crystal & case & theory & remark & highest occupied level of the slab's upper half (relative to vacuum) [eV] & lowest unoccupied level of the slab's upper half (relative to vacuum) [eV] \\
\hline
OH/H-terminated GaN(10-10) (OH on every top Ga, H on every top N) with 4.1 HF nm⁻² adsorbed & 0.99 nm² slab cell & r2SCAN+rVV10 & a rebuilt layer, which a real surface needn't reach & -6.18 & -3.28 \\
Si(111), each top Si atom capped by one H, after adsorption of 2.6 HCl nm⁻² & 1.15 nm² slab cell & HSE06//r2SCAN+rVV10 & a rebuilt layer, which a real surface needn't reach; r2SCAN+rVV10 missed its lab check on level shifts & -5.60 & -3.78 \\
H-terminated 4H-SiC(000-1) (one H per top C atom) after adsorption of 4.1 HF per nm² & 0.98 nm² slab cell & HSE06//r2SCAN+rVV10 & a rebuilt layer, which a real surface needn't reach; on the hexagonally stacked one of this polytype's two terraces; r2SCAN+rVV10 missed its lab check on level shifts & -5.80 & -2.30 \\
initially bare tetragonal SrTiO3(001), TiO2-ended, after adsorbing 0.8 HF per nm² & 1.21 nm² cell & r2SCAN+rVV10 & - & -6.16 & -4.19 \\
Ge(100)-(2×1) passivated with one H per dimer atom (two per dimer) at an adsorbed HF coverage of 2.3 per nm² & 1.28 nm² slab cell & HSE06//r2SCAN+rVV10 & a rebuilt layer, which a real surface needn't reach; r2SCAN+rVV10 missed its lab check on level shifts & -5.56 & -3.67 \\
initially unpassivated GaAs(110) with oxygen adsorbed to an areal density of 4.4 atoms/nm² & 1.35 nm² slab cell & r2SCAN+rVV10 & a rebuilt layer, which a real surface needn't reach; this method missed its lab check on level shifts & -5.27 & -3.86 \\